crystal, symmetry, case, method, remark, result
Ca6Bi3IBr2, C2/m, -, r²SCAN, -, mh* (harmonic average over directions) 0.415 m₀
FrOsF6, R-3m, -1% biaxial strain in the (10-10) plane, HSE06, -, calculated VBM–CBM gap 3.72 eV
K6O2Se, P-31m, -, PBEsol, -, lowest zone-center optical phonon frequency (negative if imaginary) 28.97 cm^-1
TiNb2MoN4, Pmm2, -, PET-OMAD-S (machine-learned potential), without LO-TO splitting, maximum zone-center phonon frequency (no LO-TO splitting) 666 cm^-1
AgHg2BSe2S2, Pmn21, -, PBEsol, -, average volume per atom 21.8 A^3/atom
ordered Mg0.6Zn0.4O, I4/mmm, at 12 GPa, HSE06, -, calculated VBM–CBM gap 4.39 eV
B2 cobalt aluminide, Pm-3m, +3% biaxial strain in the (111) plane, MS-PBEl, -, DOS near EF (about ±0.2 eV) 0.457 states/eV per atom; average vF 2.671 10⁵ m/s; energy difference ΔE with respect to the unstrained lattice 26.92 meV/atom; average in-plane stress (σxx + σyy)/2 (tensile > 0) 12.09 GPa
InAl2PSb2, P3m1, -, WC, -, DOS near EF (about ±0.2 eV) 0.043 states/eV per atom